compound & symmetry & functional & energy relative to the Fddd phase [meV/atom] \\
\hline
alpha-quartz SiO2 & P3221 & DFT-PBEsol & -11.03 \\